crystal; case; functional; remark; result
amorphous indium-zinc oxide (1:5 In:Zn); "Zn atom (bonded to 4 O; to 5 O without the defect; 2.40 Å from the defect) at an O vacancy (charge +2; the missing O was bonded to 2 In and 2 Zn; nearest metals Zn at 2.3 Å, Zn at 2.4 Å, In at 2.4 Å, In at 2.7 Å and Zn at 2.9 Å)"; r²SCAN; "such values missed their lab check; a learned potential made the glass"; "C_Q(⁶⁷Zn) 18.3 MHz; electric field gradient asymmetry parameter 0.68"
amorphous indium-zinc oxide (1:2 In:Zn); Zn atom (bonded to 4 O at 1.96 to 2.11 Å), pristine structure from quench run 5; r2SCAN with semicore states; "such values missed their lab check; a learned potential made the glass; the sign means little, as η is near 1"; C_Q(⁶⁷Zn) 24.1 MHz